{"formula": "NbGaF6", "sg": "Fm-3m", "xc": "HSE06", "calculated band gap [eV]": 4.1}